Calculated properties

formula; system; theory; remark; Bader charge of N (ground state) [e]; Bader charge of N (with the core hole, counting its charge) [e]; adsorbate's gain of Bader electrons with the core hole (which overstates the charge transfer); range of the initial-state N 1s shifts over the like atoms (highest less lowest) [eV]
NH2- and NH-covered beta-phase Si3N4(0001) (6.0 and 6.0 per nm², respectively); "N atom (in C5H15N2Si; bonded to 2 C and Si; one of 2 alike) of the adsorbed product of the step N-H* + SiMe2(NMe2)2 → N-SiMe(NMe2)2* + CH4, coverage 0.67 × 10¹⁴ cm⁻²"; r2SCAN on r2SCAN+rVV10 geometries; the product may have lower forms; -1.53; -1.31; 0.10; 0.22